Relaxed structures from a DFT study of an adlayer of atomic Ru on Al/Ru-terminated RuAl(110)

They can include metastable forms and reference structures, such as a clean host or a free molecule. Learned potentials proposed many of the starting structures, and made any amorphous part.

A slab (Al32Ru33), relaxed in rev-vdW-DF2 with the first 32 atoms held:
65
Lattice="10.3674 0 0 -3.4558 9.7744 0 0 0 22.5" pbc="T T F"
Ru 0.864 1.222 6
Al 3.456 1.222 6
Ru 6.048 1.222 6
Al 8.639 1.222 6
Al 0 3.665 6
Ru 2.592 3.665 6
Al 5.184 3.665 6
Ru 7.776 3.665 6
Ru -0.864 6.109 6
Al 1.728 6.109 6
Ru 4.32 6.109 6
Al 6.912 6.109 6
Al -1.728 8.553 6
Ru 0.864 8.553 6
Al 3.456 8.553 6
Ru 6.048 8.553 6
Al 0 0 8.116
Ru 2.592 0 8.116
Al 5.184 0 8.116
Ru 7.776 0 8.116
Ru -0.864 2.444 8.116
Al 1.728 2.444 8.116
Ru 4.32 2.444 8.116
Al 6.912 2.444 8.116
Al -1.728 4.887 8.116
Ru 0.864 4.887 8.116
Al 3.456 4.887 8.116
Ru 6.048 4.887 8.116
Ru -2.592 7.331 8.116
Al 0 7.331 8.116
Ru 2.592 7.331 8.116
Al 5.184 7.331 8.116
Al 5.139 3.602 10.113
Al -1.682 8.615 10.113
Ru 0.856 1.238 10.208
Al 3.456 1.222 10.231
Ru 6.056 1.205 10.207
Al 8.64 1.222 10.222
Al -0.014 3.675 10.197
Ru 2.574 3.667 10.208
Al 1.728 6.109 10.222
Al 6.912 6.109 10.167
Al 3.47 8.543 10.197
Ru 0.883 8.55 10.208
Ru 7.744 3.687 10.28
Ru -0.894 6.131 10.278
Ru 4.351 6.087 10.278
Ru 6.079 8.531 10.279
Ru -0.819 2.472 12.307
Ru 4.361 2.504 12.308
Ru 5.947 4.744 12.264
Ru 0.853 4.834 12.307
Ru 2.603 7.383 12.308
Ru -2.492 7.475 12.264
Ru -0.906 9.715 12.308
Ru 4.275 9.747 12.308
Al 5.125 0.043 12.354
Al 10.307 0.074 12.364
Al 1.786 2.401 12.354
Al 6.972 2.37 12.364
Al -1.692 4.864 12.439
Al 3.367 4.922 12.364
Al 0.088 7.296 12.364
Al 5.147 7.355 12.439
Ru 6.912 6.109 13.882

A slab (Al32Ru33), relaxed in rev-vdW-DF2 with the first 32 atoms held:
65
Lattice="10.3674 0 0 -3.4558 9.7744 0 0 0 22.5" pbc="T T F"
Ru 0.864 1.222 6
Al 3.456 1.222 6
Ru 6.048 1.222 6
Al 8.639 1.222 6
Al 0 3.665 6
Ru 2.592 3.665 6
Al 5.184 3.665 6
Ru 7.776 3.665 6
Ru -0.864 6.109 6
Al 1.728 6.109 6
Ru 4.32 6.109 6
Al 6.912 6.109 6
Al -1.728 8.553 6
Ru 0.864 8.553 6
Al 3.456 8.553 6
Ru 6.048 8.553 6
Al 0 0 8.116
Ru 2.592 0 8.116
Al 5.184 0 8.116
Ru 7.776 0 8.116
Ru -0.864 2.444 8.116
Al 1.728 2.444 8.116
Ru 4.32 2.444 8.116
Al 6.912 2.444 8.116
Al -1.728 4.887 8.116
Ru 0.864 4.887 8.116
Al 3.456 4.887 8.116
Ru 6.048 4.887 8.116
Ru -2.592 7.331 8.116
Al 0 7.331 8.116
Ru 2.592 7.331 8.116
Al 5.184 7.331 8.116
Ru 0.864 1.222 10.214
Al 3.454 1.234 10.208
Ru 6.048 1.222 10.197
Al 8.641 1.21 10.208
Ru 7.761 3.645 10.182
Al -0.004 3.662 10.219
Ru 2.582 3.672 10.214
Al 5.172 3.663 10.208
Al 1.729 6.114 10.22
Ru 4.32 6.109 10.214
Al 6.91 6.105 10.219
Ru 6.056 8.546 10.214
Al -1.725 8.555 10.219
Ru 0.878 8.573 10.182
Al 3.467 8.555 10.208
Ru -0.864 6.109 10.297
Al 5.204 0.031 12.32
Ru 2.567 0.081 12.3
Al 6.891 2.413 12.32
Ru 9.527 2.363 12.3
Al 1.712 2.522 12.338
Ru 4.309 2.452 12.309
Al 8.483 4.667 12.325
Al 3.375 4.877 12.338
Ru 5.963 4.882 12.3
Ru 2.676 7.337 12.3
Al 5.263 7.342 12.338
Al 0.156 7.552 12.325
Al 6.927 9.696 12.338
Ru 4.33 9.766 12.308
Ru 0.716 4.991 12.399
Ru -2.444 7.227 12.4
Ru -0.865 6.109 13.951

A slab (Al32Ru36, net moment 1.8 μB), relaxed in rev-vdW-DF2 with the first 32 atoms held:
68
Lattice="10.3674 0 0 -3.4558 9.7744 0 0 0 22.5" pbc="T T F"
Ru 0.864 1.222 6
Al 3.456 1.222 6
Ru 6.048 1.222 6
Al 8.639 1.222 6
Al 0 3.665 6
Ru 2.592 3.665 6
Al 5.184 3.665 6
Ru 7.776 3.665 6
Ru -0.864 6.109 6
Al 1.728 6.109 6
Ru 4.32 6.109 6
Al 6.912 6.109 6
Al -1.728 8.553 6
Ru 0.864 8.553 6
Al 3.456 8.553 6
Ru 6.048 8.553 6
Al 0 0 8.116
Ru 2.592 0 8.116
Al 5.184 0 8.116
Ru 7.776 0 8.116
Ru -0.864 2.444 8.116
Al 1.728 2.444 8.116
Ru 4.32 2.444 8.116
Al 6.912 2.444 8.116
Al -1.728 4.887 8.116
Ru 0.864 4.887 8.116
Al 3.456 4.887 8.116
Ru 6.048 4.887 8.116
Ru -2.592 7.331 8.116
Al 0 7.331 8.116
Ru 2.592 7.331 8.116
Al 5.184 7.331 8.116
Ru 0.864 1.222 10.229
Al 3.457 1.21 10.233
Ru 6.048 1.222 10.242
Al 8.639 1.234 10.233
Ru 2.571 3.636 10.186
Al 5.174 3.632 10.198
Al -0.011 3.662 10.232
Ru 7.761 3.676 10.243
Ru -0.864 6.109 10.242
Al 1.7 6.089 10.198
Ru 4.32 6.109 10.162
Al 6.94 6.129 10.198
Ru 0.878 8.542 10.243
Al -1.717 8.556 10.232
Al 3.465 8.586 10.198
Ru 6.068 8.582 10.186
Al 3.44 4.864 12.097
Al 5.2 7.354 12.097
Ru 2.558 0.023 12.323
Ru -0.83 2.42 12.324
Ru 6.091 4.857 12.314
Ru 2.549 7.361 12.314
Al 5.133 0.031 12.388
Al 6.962 2.413 12.388
Al 1.752 2.477 12.389
Ru 4.366 2.478 12.428
Al -1.682 4.85 12.388
Ru 0.882 4.942 12.428
Ru 7.758 7.276 12.428
Al -0.046 7.367 12.388
Ru 4.274 9.74 12.428
Al 6.888 9.741 12.389
Ru 4.566 4.411 14.245
Ru 2.634 5.775 14.245
Ru 6.003 6.444 14.246
Ru 4.073 7.81 14.245

A slab (Al32Ru36), relaxed in rev-vdW-DF2 with the first 32 atoms held:
68
Lattice="10.3674 0 0 -3.4558 9.7744 0 0 0 22.5" pbc="T T F"
Ru 0.864 1.222 6
Al 3.456 1.222 6
Ru 6.048 1.222 6
Al 8.639 1.222 6
Al 0 3.665 6
Ru 2.592 3.665 6
Al 5.184 3.665 6
Ru 7.776 3.665 6
Ru -0.864 6.109 6
Al 1.728 6.109 6
Ru 4.32 6.109 6
Al 6.912 6.109 6
Al -1.728 8.553 6
Ru 0.864 8.553 6
Al 3.456 8.553 6
Ru 6.048 8.553 6
Al 0 0 8.116
Ru 2.592 0 8.116
Al 5.184 0 8.116
Ru 7.776 0 8.116
Ru -0.864 2.444 8.116
Al 1.728 2.444 8.116
Ru 4.32 2.444 8.116
Al 6.912 2.444 8.116
Al -1.728 4.887 8.116
Ru 0.864 4.887 8.116
Al 3.456 4.887 8.116
Ru 6.048 4.887 8.116
Ru -2.592 7.331 8.116
Al 0 7.331 8.116
Ru 2.592 7.331 8.116
Al 5.184 7.331 8.116
Ru 0.875 1.246 10.228
Ru 6.064 1.211 10.213
Al 8.641 1.194 10.238
Al 3.482 1.258 10.163
Al 5.158 3.628 10.157
Ru 7.764 3.643 10.23
Al -0.001 3.695 10.236
Ru 2.576 3.677 10.213
Ru -0.895 6.131 10.239
Al 1.701 6.101 10.238
Ru 4.302 6.09 10.228
Al 6.883 6.068 10.169
Ru 6.078 8.531 10.238
Al -1.699 8.595 10.168
Ru 0.882 8.57 10.229
Al 3.483 8.561 10.236
Al 0.075 0.081 12.32
Ru -0.858 2.448 12.314
Ru 4.326 2.452 12.311
Al 8.559 4.813 12.32
Al 5.137 7.228 12.316
Ru -2.589 7.338 12.285
Ru 2.592 7.337 12.314
Al 0.048 7.426 12.324
Al 5.28 0.015 12.358
Ru 2.683 0.128 12.356
Al 6.947 2.339 12.358
Al 1.711 2.539 12.357
Ru 5.946 4.743 12.353
Al 3.347 4.885 12.357
Ru 0.744 4.966 12.442
Ru 4.436 9.686 12.443
Ru 6.808 5.973 14.23
Ru -1.638 8.69 14.243
Ru -1.179 6.328 14.257
Ru 6.348 8.337 14.25

A slab (Al32Ru38, net moment 2.2 μB), relaxed in rev-vdW-DF2 with the first 32 atoms held:
70
Lattice="10.3674 0 0 -3.4558 9.7744 0 0 0 22.5" pbc="T T F"
Ru 0.864 1.222 6
Al 3.456 1.222 6
Ru 6.048 1.222 6
Al 8.639 1.222 6
Al 0 3.665 6
Ru 2.592 3.665 6
Al 5.184 3.665 6
Ru 7.776 3.665 6
Ru -0.864 6.109 6
Al 1.728 6.109 6
Ru 4.32 6.109 6
Al 6.912 6.109 6
Al -1.728 8.553 6
Ru 0.864 8.553 6
Al 3.456 8.553 6
Ru 6.048 8.553 6
Al 0 0 8.116
Ru 2.592 0 8.116
Al 5.184 0 8.116
Ru 7.776 0 8.116
Ru -0.864 2.444 8.116
Al 1.728 2.444 8.116
Ru 4.32 2.444 8.116
Al 6.912 2.444 8.116
Al -1.728 4.887 8.116
Ru 0.864 4.887 8.116
Al 3.456 4.887 8.116
Ru 6.048 4.887 8.116
Ru -2.592 7.331 8.116
Al 0 7.331 8.116
Ru 2.592 7.331 8.116
Al 5.184 7.331 8.116
Ru 0.847 1.198 10.206
Al 3.444 1.189 10.232
Al -0.027 3.643 10.232
Ru 2.583 3.654 10.156
Al 5.202 3.652 10.168
Al 1.709 6.122 10.167
Ru 4.328 6.121 10.156
Al 6.939 6.132 10.231
Al 3.467 8.585 10.231
Ru 6.064 8.577 10.206
Ru 6.032 1.217 10.251
Al 8.626 1.232 10.261
Ru 7.775 3.682 10.251
Ru -0.864 6.093 10.251
Al -1.715 8.543 10.261
Ru 0.879 8.558 10.251
Al 1.723 2.439 12.141
Al 3.456 4.888 12.065
Al 5.187 7.336 12.14
Al -0.001 0 12.401
Al 5.183 0.001 12.418
Al 6.983 2.393 12.386
Ru 4.396 2.454 12.356
Ru 6.065 4.813 12.355
Al -1.728 4.887 12.418
Ru 0.848 4.963 12.355
Ru 2.515 7.322 12.356
Al -0.072 7.382 12.386
Ru 2.607 0.055 12.462
Ru -0.818 2.477 12.461
Ru 7.729 7.297 12.461
Ru 4.303 9.719 12.462
Ru 4.402 4.22 14.242
Ru 2.51 5.555 14.242
Ru 2.907 2.08 14.3
Ru 0.992 3.436 14.301
Ru 5.921 6.342 14.3
Ru 4.006 7.698 14.299

A slab (Al32Ru38), relaxed in rev-vdW-DF2 with the first 32 atoms held:
70
Lattice="10.3674 0 0 -3.4558 9.7744 0 0 0 22.5" pbc="T T F"
Ru 0.864 1.222 6
Al 3.456 1.222 6
Ru 6.048 1.222 6
Al 8.639 1.222 6
Al 0 3.665 6
Ru 2.592 3.665 6
Al 5.184 3.665 6
Ru 7.776 3.665 6
Ru -0.864 6.109 6
Al 1.728 6.109 6
Ru 4.32 6.109 6
Al 6.912 6.109 6
Al -1.728 8.553 6
Ru 0.864 8.553 6
Al 3.456 8.553 6
Ru 6.048 8.553 6
Al 0 0 8.116
Ru 2.592 0 8.116
Al 5.184 0 8.116
Ru 7.776 0 8.116
Ru -0.864 2.444 8.116
Al 1.728 2.444 8.116
Ru 4.32 2.444 8.116
Al 6.912 2.444 8.116
Al -1.728 4.887 8.116
Ru 0.864 4.887 8.116
Al 3.456 4.887 8.116
Ru 6.048 4.887 8.116
Ru -2.592 7.331 8.116
Al 0 7.331 8.116
Ru 2.592 7.331 8.116
Al 5.184 7.331 8.116
Ru 6.069 1.194 10.244
Al 8.666 1.235 10.183
Al 3.475 1.257 10.187
Al 5.171 3.629 10.171
Ru 2.586 3.668 10.214
Ru 7.769 3.661 10.225
Ru -0.914 6.113 10.204
Al 1.686 6.068 10.177
Ru 4.3 6.096 10.245
Al 6.877 6.076 10.183
Al -1.7 8.595 10.182
Ru 0.911 8.587 10.231
Al 3.487 8.553 10.212
Ru 0.884 1.229 10.253
Al 0.009 3.679 10.252
Ru 6.068 8.534 10.278
Al -0.04 7.383 12.15
Al 6.919 2.402 12.348
Ru 9.486 2.423 12.325
Ru 4.311 2.498 12.317
Al 8.611 4.818 12.336
Al 3.387 4.886 12.341
Ru 2.526 7.291 12.324
Ru 7.734 7.34 12.332
Ru 7.838 0.01 12.4
Al 0.033 0.055 12.371
Ru 2.666 0.088 12.413
Al 1.7 2.523 12.362
Ru 6.008 4.786 12.382
Ru 0.795 4.985 12.432
Al 5.089 7.217 12.37
Al 5.213 0.096 12.457
Ru -1.027 6.387 14.222
Ru 3.427 8.589 14.203
Ru 6.936 5.936 14.3
Ru 0.941 8.147 14.272
Ru 6.209 8.232 14.345
Ru -1.754 8.783 14.302

A slab (Al32Ru40), relaxed in rev-vdW-DF2 with the first 32 atoms held:
72
Lattice="10.3674 0 0 -3.4558 9.7744 0 0 0 22.5" pbc="T T F"
Ru 0.864 1.222 6
Al 3.456 1.222 6
Ru 6.048 1.222 6
Al 8.639 1.222 6
Al 0 3.665 6
Ru 2.592 3.665 6
Al 5.184 3.665 6
Ru 7.776 3.665 6
Ru -0.864 6.109 6
Al 1.728 6.109 6
Ru 4.32 6.109 6
Al 6.912 6.109 6
Al -1.728 8.553 6
Ru 0.864 8.553 6
Al 3.456 8.553 6
Ru 6.048 8.553 6
Al 0 0 8.116
Ru 2.592 0 8.116
Al 5.184 0 8.116
Ru 7.776 0 8.116
Ru -0.864 2.444 8.116
Al 1.728 2.444 8.116
Ru 4.32 2.444 8.116
Al 6.912 2.444 8.116
Al -1.728 4.887 8.116
Ru 0.864 4.887 8.116
Al 3.456 4.887 8.116
Ru 6.048 4.887 8.116
Ru -2.592 7.331 8.116
Al 0 7.331 8.116
Ru 2.592 7.331 8.116
Al 5.184 7.331 8.116
Ru 0.892 1.211 10.239
Ru 6.076 1.211 10.239
Al 3.483 1.255 10.185
Al 8.667 1.254 10.184
Al -0.03 3.635 10.185
Al 5.154 3.635 10.185
Ru 2.561 3.678 10.239
Ru 7.745 3.678 10.24
Ru -0.9 6.108 10.238
Al 1.69 6.083 10.196
Ru 4.285 6.108 10.239
Al 6.874 6.083 10.197
Al -1.694 8.58 10.196
Ru 0.896 8.555 10.238
Al 3.49 8.58 10.196
Ru 6.08 8.555 10.239
Al -0.003 7.332 12.249
Ru 4.316 2.446 12.332
Ru 9.5 2.447 12.332
Al 5.18 7.333 12.251
Al 0.066 0.055 12.366
Ru 2.684 0.064 12.411
Al 5.25 0.053 12.365
Ru 7.868 0.065 12.411
Al 1.725 2.445 12.357
Al 6.908 2.446 12.357
Ru 0.764 4.826 12.412
Al 3.382 4.837 12.367
Ru 5.948 4.827 12.412
Al 8.566 4.838 12.367
Ru 2.589 7.332 12.351
Ru 7.772 7.333 12.351
Ru 1.695 5.929 14.335
Ru 6.879 5.93 14.334
Ru -1.704 8.739 14.334
Ru 3.479 8.74 14.333
Ru -1.087 6.374 14.353
Ru 4.095 6.375 14.355
Ru 1.079 8.293 14.353
Ru 6.263 8.293 14.354

A slab (Al32Ru40, net moment 2 μB), relaxed in rev-vdW-DF2 with the first 32 atoms held:
72
Lattice="10.3674 0 0 -3.4558 9.7744 0 0 0 22.5" pbc="T T F"
Ru 0.864 1.222 6
Al 3.456 1.222 6
Ru 6.048 1.222 6
Al 8.639 1.222 6
Al 0 3.665 6
Ru 2.592 3.665 6
Al 5.184 3.665 6
Ru 7.776 3.665 6
Ru -0.864 6.109 6
Al 1.728 6.109 6
Ru 4.32 6.109 6
Al 6.912 6.109 6
Al -1.728 8.553 6
Ru 0.864 8.553 6
Al 3.456 8.553 6
Ru 6.048 8.553 6
Al 0 0 8.116
Ru 2.592 0 8.116
Al 5.184 0 8.116
Ru 7.776 0 8.116
Ru -0.864 2.444 8.116
Al 1.728 2.444 8.116
Ru 4.32 2.444 8.116
Al 6.912 2.444 8.116
Al -1.728 4.887 8.116
Ru 0.864 4.887 8.116
Al 3.456 4.887 8.116
Ru 6.048 4.887 8.116
Ru -2.592 7.331 8.116
Al 0 7.331 8.116
Ru 2.592 7.331 8.116
Al 5.184 7.331 8.116
Ru 0.865 1.221 10.182
Al 3.481 1.224 10.217
Al 8.615 1.222 10.218
Al 5.19 3.642 10.217
Al -0.008 3.689 10.217
Ru 2.592 3.666 10.172
Al 1.702 6.108 10.217
Ru 4.319 6.109 10.183
Al 6.936 6.11 10.218
Al -1.721 8.529 10.218
Al 3.449 8.576 10.218
Ru 6.048 8.553 10.174
Ru 6.048 1.222 10.26
Ru 7.775 3.666 10.281
Ru -0.865 6.11 10.259
Ru 0.864 8.553 10.281
Al 1.743 2.469 12.139
Al 3.439 4.865 12.139
Al 5.202 7.353 12.14
Al 6.897 9.752 12.14
Al 5.2 0.019 12.425
Al 6.899 2.423 12.425
Ru 9.477 2.465 12.384
Al -1.716 4.907 12.424
Ru 6.073 4.865 12.384
Al -0.014 7.313 12.424
Ru 2.562 7.348 12.384
Ru -0.835 9.758 12.384
Ru 7.765 0.007 12.486
Ru 4.332 2.435 12.487
Ru 0.851 4.896 12.487
Ru -2.581 7.323 12.487
Ru 9.542 0.846 14.327
Ru 2.558 1.604 14.327
Ru 0.658 2.945 14.327
Ru 4.524 4.385 14.326
Ru 2.625 5.728 14.326
Ru 6.008 6.481 14.328
Ru 4.109 7.826 14.326
Ru -2.381 9.279 14.327

A slab (Al32Ru40, net moment 1.3 μB), relaxed in rev-vdW-DF2 with the first 32 atoms held:
72
Lattice="10.3674 0 0 -3.4558 9.7744 0 0 0 22.5" pbc="T T F"
Ru 0.864 1.222 6
Al 3.456 1.222 6
Ru 6.048 1.222 6
Al 8.639 1.222 6
Al 0 3.665 6
Ru 2.592 3.665 6
Al 5.184 3.665 6
Ru 7.776 3.665 6
Ru -0.864 6.109 6
Al 1.728 6.109 6
Ru 4.32 6.109 6
Al 6.912 6.109 6
Al -1.728 8.553 6
Ru 0.864 8.553 6
Al 3.456 8.553 6
Ru 6.048 8.553 6
Al 0 0 8.116
Ru 2.592 0 8.116
Al 5.184 0 8.116
Ru 7.776 0 8.116
Ru -0.864 2.444 8.116
Al 1.728 2.444 8.116
Ru 4.32 2.444 8.116
Al 6.912 2.444 8.116
Al -1.728 4.887 8.116
Ru 0.864 4.887 8.116
Al 3.456 4.887 8.116
Ru 6.048 4.887 8.116
Ru -2.592 7.331 8.116
Al 0 7.331 8.116
Ru 2.592 7.331 8.116
Al 5.184 7.331 8.116
Ru 0.852 1.205 10.172
Al 8.633 1.257 10.238
Al 5.19 3.63 10.238
Ru 2.604 3.682 10.172
Al 1.693 6.103 10.238
Ru 4.317 6.105 10.163
Al 6.929 6.097 10.172
Al -1.693 8.558 10.238
Al 3.438 8.564 10.173
Ru 6.05 8.557 10.163
Al 3.47 1.212 10.26
Ru 6.046 1.224 10.269
Al -0.015 3.676 10.26
Ru 7.777 3.663 10.269
Ru -0.86 6.108 10.269
Ru 0.86 8.554 10.269
Al 1.728 2.443 12.088
Al 5.183 7.331 12.097
Al 3.493 4.938 12.162
Al 6.875 9.723 12.161
Al 5.08 0.073 12.394
Al 6.912 2.444 12.43
Al -1.623 4.814 12.394
Ru 6.14 4.9 12.374
Ru 7.795 7.24 12.374
Al 0 7.331 12.431
Ru 2.572 7.421 12.375
Ru 4.228 9.762 12.374
Ru 9.52 2.352 12.514
Ru 4.304 2.535 12.514
Ru 0.957 4.903 12.514
Ru -0.956 9.759 12.514
Ru 1.04 1.473 14.24
Ru 2.416 3.414 14.24
Ru 6.138 6.656 14.29
Ru 4.229 8.007 14.291
Ru 9.129 0.364 14.357
Ru 4.696 4.522 14.357
Ru 2.701 5.932 14.357
Ru -2.699 8.728 14.357

A slab (Al32Ru42), relaxed in rev-vdW-DF2 with the first 32 atoms held:
74
Lattice="10.3674 0 0 -3.4558 9.7744 0 0 0 22.5" pbc="T T F"
Ru 0.864 1.222 6
Al 3.456 1.222 6
Ru 6.048 1.222 6
Al 8.639 1.222 6
Al 0 3.665 6
Ru 2.592 3.665 6
Al 5.184 3.665 6
Ru 7.776 3.665 6
Ru -0.864 6.109 6
Al 1.728 6.109 6
Ru 4.32 6.109 6
Al 6.912 6.109 6
Al -1.728 8.553 6
Ru 0.864 8.553 6
Al 3.456 8.553 6
Ru 6.048 8.553 6
Al 0 0 8.116
Ru 2.592 0 8.116
Al 5.184 0 8.116
Ru 7.776 0 8.116
Ru -0.864 2.444 8.116
Al 1.728 2.444 8.116
Ru 4.32 2.444 8.116
Al 6.912 2.444 8.116
Al -1.728 4.887 8.116
Ru 0.864 4.887 8.116
Al 3.456 4.887 8.116
Ru 6.048 4.887 8.116
Ru -2.592 7.331 8.116
Al 0 7.331 8.116
Ru 2.592 7.331 8.116
Al 5.184 7.331 8.116
Ru 0.864 1.222 10.185
Al 3.467 1.218 10.206
Al 8.628 1.225 10.206
Al -0.011 3.691 10.21
Ru 2.579 3.674 10.18
Al 5.19 3.656 10.206
Al 1.7 6.11 10.21
Ru 4.319 6.109 10.185
Al 6.939 6.108 10.21
Al -1.718 8.527 10.21
Ru 6.059 8.544 10.18
Al 3.448 8.562 10.206
Ru 6.047 1.222 10.297
Ru 7.766 3.652 10.296
Ru -0.864 6.109 10.255
Ru 0.873 8.566 10.296
Al 1.756 2.45 12.149
Al 3.458 4.857 12.149
Al 5.18 7.36 12.149
Al 6.882 9.767 12.148
Ru 7.756 0.013 12.381
Ru 4.337 2.431 12.382
Ru -0.871 2.493 12.393
Al -1.708 4.916 12.399
Ru 6.096 4.898 12.393
Al -0.021 7.302 12.399
Ru 2.542 7.32 12.392
Ru -0.859 9.724 12.393
Ru 0.866 4.885 12.497
Ru 7.771 7.333 12.497
Al 5.188 0.007 12.593
Al 6.906 2.436 12.594
Ru 9.475 0.921 14.342
Ru 2.615 1.519 14.343
Ru 0.735 2.95 14.35
Ru 4.621 4.356 14.343
Ru 2.646 5.652 14.349
Ru 5.992 6.566 14.35
Ru 4.017 7.863 14.342
Ru -2.468 9.265 14.349
Ru 7.039 0.52 14.744
Ru 5.053 1.924 14.745

A slab (Al32Ru42), relaxed in rev-vdW-DF2 with the first 32 atoms held:
74
Lattice="10.3674 0 0 -3.4558 9.7744 0 0 0 22.5" pbc="T T F"
Ru 0.864 1.222 6
Al 3.456 1.222 6
Ru 6.048 1.222 6
Al 8.639 1.222 6
Al 0 3.665 6
Ru 2.592 3.665 6
Al 5.184 3.665 6
Ru 7.776 3.665 6
Ru -0.864 6.109 6
Al 1.728 6.109 6
Ru 4.32 6.109 6
Al 6.912 6.109 6
Al -1.728 8.553 6
Ru 0.864 8.553 6
Al 3.456 8.553 6
Ru 6.048 8.553 6
Al 0 0 8.116
Ru 2.592 0 8.116
Al 5.184 0 8.116
Ru 7.776 0 8.116
Ru -0.864 2.444 8.116
Al 1.728 2.444 8.116
Ru 4.32 2.444 8.116
Al 6.912 2.444 8.116
Al -1.728 4.887 8.116
Ru 0.864 4.887 8.116
Al 3.456 4.887 8.116
Ru 6.048 4.887 8.116
Ru -2.592 7.331 8.116
Al 0 7.331 8.116
Ru 2.592 7.331 8.116
Al 5.184 7.331 8.116
Al 1.722 6.097 10.15
Al 3.448 1.205 10.221
Al 8.627 1.221 10.186
Al -0.033 3.644 10.211
Al 5.127 3.611 10.184
Ru 2.552 3.659 10.227
Ru -0.846 6.119 10.226
Ru 4.34 6.101 10.194
Al 6.957 6.164 10.175
Al -1.702 8.578 10.229
Al 3.488 8.593 10.183
Ru 6.076 8.568 10.23
Ru 0.852 1.226 10.258
Ru 6.04 1.228 10.276
Ru 7.719 3.665 10.259
Ru 0.902 8.541 10.262
Al -1.693 4.878 12.229
Al 3.471 4.892 12.206
Al 5.199 7.307 12.201
Ru 6.086 4.851 12.266
Ru 2.584 7.351 12.296
Ru 2.612 0.032 12.352
Al 5.185 0.045 12.415
Al 6.905 2.347 12.441
Al 1.74 2.439 12.384
Ru 9.488 2.392 12.422
Ru 0.886 4.936 12.369
Al -0.04 7.386 12.358
Al -3.425 9.748 12.411
Ru 4.349 9.742 12.422
Ru 4.313 2.481 12.482
Ru 7.781 7.305 12.463
Ru 5.263 3.796 14.35
Ru 4.249 6.142 14.278
Ru 0.144 3.445 14.391
Ru 7.949 3.764 14.364
Ru 2.479 4.119 14.384
Ru -0.762 5.834 14.361
Ru 6.81 5.993 14.357
Ru 1.565 6.47 14.395
Ru 5.737 8.345 14.353
Ru 3.253 8.514 14.398

A slab (Al32Ru42), relaxed in rev-vdW-DF2 with the first 32 atoms held:
74
Lattice="10.3674 0 0 -3.4558 9.7744 0 0 0 22.5" pbc="T T F"
Ru 0.864 1.222 6
Al 3.456 1.222 6
Ru 6.048 1.222 6
Al 8.639 1.222 6
Al 0 3.665 6
Ru 2.592 3.665 6
Al 5.184 3.665 6
Ru 7.776 3.665 6
Ru -0.864 6.109 6
Al 1.728 6.109 6
Ru 4.32 6.109 6
Al 6.912 6.109 6
Al -1.728 8.553 6
Ru 0.864 8.553 6
Al 3.456 8.553 6
Ru 6.048 8.553 6
Al 0 0 8.116
Ru 2.592 0 8.116
Al 5.184 0 8.116
Ru 7.776 0 8.116
Ru -0.864 2.444 8.116
Al 1.728 2.444 8.116
Ru 4.32 2.444 8.116
Al 6.912 2.444 8.116
Al -1.728 4.887 8.116
Ru 0.864 4.887 8.116
Al 3.456 4.887 8.116
Ru 6.048 4.887 8.116
Ru -2.592 7.331 8.116
Al 0 7.331 8.116
Ru 2.592 7.331 8.116
Al 5.184 7.331 8.116
Al 3.448 8.558 10.145
Al 3.453 1.224 10.191
Al 8.648 1.241 10.219
Ru 0.867 1.254 10.225
Al -0.023 3.682 10.246
Ru 2.563 3.652 10.224
Al 5.189 3.663 10.189
Al 1.712 6.095 10.22
Ru 4.328 6.095 10.162
Al 6.946 6.084 10.184
Al -1.725 8.548 10.189
Ru 6.064 8.55 10.162
Ru 6.045 1.234 10.302
Ru 7.763 3.647 10.289
Ru -0.851 6.127 10.288
Ru 0.852 8.551 10.302
Al 5.212 7.311 12.083
Al 3.478 4.903 12.158
Al 6.904 9.749 12.158
Ru 2.546 0.014 12.35
Ru 2.599 7.389 12.314
Ru 4.267 9.749 12.313
Al 1.69 2.471 12.416
Ru 4.29 2.483 12.35
Al -1.671 4.847 12.42
Ru 6.106 4.875 12.396
Ru -2.561 7.28 12.396
Al 5.139 0.032 12.483
Ru 9.479 2.385 12.478
Ru 0.911 4.931 12.479
Al 6.892 2.421 12.584
Al 0.015 7.356 12.582
Ru 9.203 0.548 14.296
Ru 2.553 5.803 14.295
Ru 6.197 6.615 14.286
Ru 4.27 7.978 14.255
Ru 4.597 4.443 14.365
Ru -2.658 8.847 14.366
Ru 4.707 1.833 14.635
Ru -0.158 9.613 14.634
Ru 6.677 0.521 14.674
Ru 1.736 8.194 14.674
